Ni15IrGe4 (space group P4/mmm)
functional: r²SCAN
resistivity × MFP, worst axis: 35.6 ×10⁻¹⁶ Ω m²
current spin polarisation P: 23 %

YIn2F4 (space group I4/mmm)
functional: r²SCAN
interband part of Im ε(ω) at a photon energy of 3 eV: 0.31
interband part of Im ε(ω) at a photon energy of 5 eV: 0.14

Ba3CuGa2 (space group C2/c)
functional: r²SCAN
Ba 5d projected DOS at the Fermi level (states/eV per Ba atom): 0.89
Cu 3d projected DOS at the Fermi level (states/eV per Cu atom): 0.10
Ga 4s projected DOS at the Fermi level (states/eV per Ga atom): 0.018
Ga 4p projected DOS at the Fermi level (states/eV per Ga atom): 0.49

MgCoMnO4 (space group P2/m)
functional: r2SCAN+U
density of states effective mass for electrons: 10 m₀
effective density of states for electrons at room temperature: 8.3e+20 per cm³
energy of the next same-spin conduction band above the lowest conduction band: 0.41 eV
effective mass (holes): 10 m₀
hole DOS effective mass: 22 m₀
valence-band effective DOS at room temperature: 2.7e+21 per cm³

SrIrV2O8 (space group P-3m1)
functional: HSE
calculated minimum direct energy gap: 0.99 eV

Zr2Pd4Zn3 (space group C2/m)
functional: r²SCAN
d_NN(Zn–Zn): 2.50 Å
Pd–Zn nearest-neighbor distance: 2.73 Å
Zr–Pd nearest-neighbor distance: 2.78 Å

Zr2Ti4C3Sb3 (space group C2/c)
functional: r²SCAN
electric field gradient V_zz at Zr: 1.89 ×10²¹ V/m²
EFG asymmetry parameter η at the Zr site: 0.34
modulus of the zirconium nuclear quadrupole coupling e²Qq/h: 8.04 MHz
maximum zirconium nuclear quadrupole resonance (NQR) frequency: 2.36 MHz

Pd4AlGe (space group Pmc21)
functional: r²SCAN
germanium 4p occupation number per atom: 2.7
centre of gravity of the occupied Ge 4p states with respect to the Fermi energy: -4.28 eV

sodium thiocyanate (space group Pnma)
functional: r2SCAN shifted to the HSE06 gap
n_∞: 1.77
high-frequency dielectric constant ε_∞: 3.12
n(589 nm): 1.81
zero-frequency electronic birefringence Δn(0): 0.431
optical anisotropy Δn (589 nm): 0.476
constringence: 26

MgCdO2 (space group I-42d)
functional: r²SCAN
hull distance: 111 meV/atom
crystal binding energy relative to isolated atoms: 4.12 eV atom⁻¹
mass density: 5.06 g/cc

copper zinc silicon selenide (space group I-4)
functional: r2SCAN with spin–orbit coupling
split-off energy Δ_so: 0.13 eV
SOC-induced valence-band spin splitting: 7 meV
α (VB spin splitting): 0.18 eV Å
conduction-band spin splitting Δ_c: 0.00 meV

Ag2CuBr2Cl (space group Cmc21)
functional: r2SCAN+rVV10
CBM effective mass: 0.33 m₀